Calculated properties

A Zn atom (bonded to 4 O at 1.95 to 2.08 Å) in reduced-density amorphous InGaZnO<sub>4</sub> (ρ = 5.24 g cm⁻³) (pristine, quenched model 6) was studied in LAK on r2SCAN geometries (remark: such values missed their lab check; a learned potential made the glass), where its ⁶⁷Zn C_Q equals -18.1 MHz.